| crystal | system | method | remark | log10(uptake rate on H-terminated Ge / uptake rate on SiO2) at 400 °C (lower bound) | log10(uptake rate on H-terminated Ge / uptake rate on SiO2) at 500 °C (lower bound) | log10(uptake rate on H-terminated Ge / uptake rate on SiO2) at 600 °C (lower bound) |
|---|---|---|---|---|---|---|
| H-Ge(100) (2×1, singly terminated dimer atoms) relative to a-SiO2 at a surface OH coverage of 4.1 nm⁻² | initial uptake of PCl3 with no inhibitor, under 10 Pa of precursor | transition-state theory on rev-vdW-DF2//r2SCAN+rVV10 (no better than guessing on published processes) | this method missed its lab check on sticking probabilities; first steps on ideal surfaces, not a film's selectivity; one patch of a glass that a learned potential made; the limits are for a further step that takes 1 s or no time; the slab has a lower form; this approach missed its lab check on selectivity; uptake on H-terminated Ge is rough | -4.7 | -5.8 | -6.6 |